{"compound": "diamond cubic Si", "space_group": "Fd-3m", "system": "Zn on Si's site next to interstitial Co, charge 0, spin 1/2, about Cs symmetry, nucleus: Zn with 4 Si at 2.29 to 2.60 Å and 1 Co at 2.40 Å, part of the defect, 2.4 Å from the atom with the most spin", "method": "DD-PBE0 on HSE06 geometries", "remark": "the ground state is unsure; may be spin-contaminated", "local spin population from Voronoi analysis [electrons]": -0.006}